[r²SCAN+D3(BJ)] zinc-blende GaN (space group F-43m), +0.75% uniaxial strain along [111]: strain energy = 0.647 meV per atom, uniaxial stress (tension positive) = 2.839 GPa
[SevenNet-l3i5+D3(BJ) (machine-learned potential)] Ti3SrBa2O9 (space group Pmm2), +1% uniaxial strain along [100], other dimensions held: strain energy = 1.073 meV per atom, uniaxial stress (tension positive) = 2.675 GPa